Simulation summary

revPBE predicts that Mg2VO4 in Fd-3m (spins ferromagnetic) has a largest local magnetic moment (spin contribution) of 0.943 μB.